Simulation summary

We ran ωB97X-D3(BJ) on the transition state of the gas-phase addition W((CH3)3CN)2(N(CH3)2)2 + H2O → W((CH3)3CNH)((CH3)3CN)(N(CH3)2)2(OH) (singlet path) and found that its r(H–O) for the bond being broken is 1.21 angstrom, its Mayer bond order of the breaking H–O bond is 0.53, its W-O distance (forming bond) is 2.38 angstrom, its Mayer bond order of the forming W-O bond is 0.39, its H-N distance (forming bond) is 1.29 angstrom and its Mayer bond order of the forming H-N bond is 0.40.
When a free-standing (111) film of 6 cation layers cut from polar orthorhombic (Pca21) ZrO2 (polar axis c, 1×2 cell, with 2 × (OH⁻ added on the positive face and H⁺ added on the negative face), doped with 2 La for Zr and 1 O vacancy per 92 Å² cell, dopants in the outermost cation layer at the polarization's positive face) is calculated with PBEsol on r²SCAN+rVV10 geometries (remark: not checked against measurements), the ΔE_sol(La) (hex. La2O3 in, monoclinic ZrO2 out) is -1.475 eV per La.
When the (Si_Ga + F_i) complex in indium gallium zinc oxide (P2/m, No. 10) (with its cations ordered, net spin 1 μB at charge +1 and 0 μB at charge 0, in a metastable form at charge 0) is calculated with DD-r²SCAN (remark: the same atoms are lower as another defect; one vibration describes it poorly; the carrier changes its orbital on the way; such barriers missed their lab check, and real ones can be far lower), the classical electron capture barrier at charge +1 from the configuration coordinate diagram is 0.18 eV, the E_b (Marcus), electron capture, q = +1 is 0.17 eV and the activation barrier for capture of a hole at charge 0, Marcus model is 0.02 eV.
We ran CCSD(T)//ωB97X-D3(BJ) on the gas-phase ion-pair formation e⁻ + Mo(NtBu)(NH2) → Mo(NH2)⁻ + NtBu⁺ (rearranged) + e⁻ (remark: not checked against measurements) and found that its thermochemical threshold E_th(0 K) is 10.45 eV.
When AlH(CH3)2 adsorbed on (110)-oriented, Al/Ir-terminated IrAl after predeposition of 3.9 Al atoms per nm² (1.02 nm² cell) is calculated with optB88-vdW//rev-vdW-DF2 (remark: the same calculation in rev-vdW-DF2 missed its lab check on clean surfaces; it may split as it lands; a bond is so stretched that an adsorbate may be little more than its pieces; the clean surface was searched harder than the layer), the adsorption energy penalty vs. the clean surface (positive = weaker binding) is 0.93 eV.
We ran TASK on interstitial O near the interface of amorphous HfO2 on amorphous InGaZn4O7 (2.4 Å into the amorphous HfO2 from interface 1, bonded to 3 Hf + 1 O at charge +2, bonded to 4 Hf at charge -2) (remark: one site in one model; a metastable level in HSE06; the glass itself may hold the carrier; the defect moves or rebonds away from this site; its depth differs with its charge; the same calculation in HSE06 missed its lab check) and found that its defect level (+2/+1) above E_V of a-InGaZn4O7 is 0.75 eV.
When the gas-phase oxidative addition of SiH2Cl2 to Mo(CH2CHCHCH2)2 to form Mo(CH2CHCHCH2)2(SiH2Cl)Cl is calculated with ωB97X-D3(BJ), the TS entropy at 298 K and 1 bar relative to separated reactants (singlet pathway, step 2 of 2) is -218.5 J/(mol K) and the zero-point energy contribution to the transition-state enthalpy relative to the separated reactants (singlet pathway, step 2 of 2) is 13.2 kJ mol⁻¹.
We ran TASK on r²SCAN+rVV10 geometries on O-substituted 2H-MoS2 (P63/mmc, 6.25% of the S sublattice, 2.3×10²¹ dopants/cm³) (bulk layered crystal, periodic array of neutral dopants, at the undoped r2SCAN+rVV10 lattice, no spin-orbit coupling) (remark: not checked against measurements) and found that its doping-induced shift of the lowest level of the split conduction band edge is 0.038 eV, its unfolded spectral weight of the lowest component of the split conduction band minimum is 68 %, its conduction band edge shift ΔE_c on doping (second-lowest split level) is 0.187 eV and its spectral weight of the second-lowest level of the split conduction band edge is 25 %.
When Ru(Me-amd)2(CO)2 adsorbed on Ru(0001) precovered with 12.6 Si per nm² (1.59 nm² cell, Me-amd: N,N'-dimethylacetamidinate) is calculated with rev-vdW-DF2 (remark: this method missed its lab check on clean surfaces; the surface itself rearranges; an adsorbed state may be short-lived; the layer has a lower arrangement that the search missed; the search may have missed a lower arrangement of the layer; the clean surface was searched harder than the layer; it binds differently on the clean surface), the adsorption energy penalty vs. the clean surface (positive = weaker binding) is 3.83 eV.
When the gas-phase dissociative electron attachment e⁻ + NbF4(OiPr) → NbF3(OiPr) + F⁻ is calculated with ωB97M-V//ωB97X-D3(BJ) (remark: not checked against measurements), the thermochemical threshold E_th(0 K) is 2.02 eV.
When a single Re adatom on Ti(0001) is calculated with GGA-PBEsol (remark: the program warned about an electronic state), the shortest distance to an Ti atom at the most stable adsorption site is 2.32 angstrom, the height h at the preferred adsorption site, above the top atom of the clean surface is 1.53 angstrom and the adatom local spin magnetic moment, magnitude, by Hirshfeld analysis at the energetically most favourable site is 0.01 μ_B.
When Mn on an Al site at the Σ9 (221)[1-10] symmetric tilt grain boundary of CsCl-structured NiAl (substituting for Al 0.2 Å from the boundary plane, one solute atom per 0.74 nm²) is calculated with r²SCAN (remark: not checked against measurements), the solute segregation energy, referenced to a substitutional site in bulk NiAl (negative values favour segregation) is 0.01 eV.
When an ordered monolayer of the amine C12H27N (R-NH2 → RNH2*, R = dodecyl) on adsorbate-free Rh(111) surface is calculated with rev-vdW-DF2 (remark: not checked against measurements; a small difference, which magnifies errors), the differential reaction energy per molecule from 4.02 to 4.60 molecules/nm² (negative = favorable) is -1.0 eV and the differential reaction energy per molecule from 4.60 to 5.36 molecules/nm² (negative = favorable) is -1.4 eV.
We ran harmonic transition-state theory on RPBE//rev-vdW-DF2 on the reaction NiCp(NO)* → Ni(NO)* + (Cp)* on Ni/Si-terminated NiSi(111) precovered with 5.2 Cl per nm² (1.16 nm² cell) (remark: the layer rearranges into a higher form than its reference, and a lower one may exist; the saddle has no imaginary mode on a rigid slab; the surface itself rearranges; the search may have missed a lower arrangement of the layer; a lower path may have been missed; DFT didn't follow the whole path; may be too fast, as any rise to the separated fragments isn't counted; the reactant is unbound in this method, so this means little) and found that its base-10 logarithm of the forward reaction rate constant in s⁻¹ at 200 °C is -9.1, its base-10 logarithm of the forward reaction rate constant in s⁻¹ at 300 °C is -5.4 and its base-10 logarithm of the forward reaction rate constant in s⁻¹ at 400 °C is -2.7.
We ran binary-encounter-Bethe (BEB) theory on G0W0 levels//ωB97X-D3(BJ) on gaseous HfI4 (name: hafnium tetraiodide) (remark: not checked against measurements) and found that its maximum total electron-impact ionization cross section is 26.3 Å² and its electron ionization (EI) cross-section peak energy is 54 eV.
When gaseous Hf(NHMe)(NMe2)3⁻ (doublet, anion of: tris(dimethylamido)(methylamido)hafnium) is calculated with ωB97X-D3(BJ) (remark: the ion is at best metastable), the Hirshfeld charge of the hafnium atom is 0.42 e, the Hirshfeld partial charge on the NHCH3 group is -0.35 e, the lowest Hirshfeld group charge among the N(CH3)2 ligands is -0.42 e, the max. Hirshfeld charge per NMe₂ ligand is -0.33 e, the Hirshfeld spin population on the Hf atom is 0.72 and the stockholder spin population of the methylamido ligand is 0.10.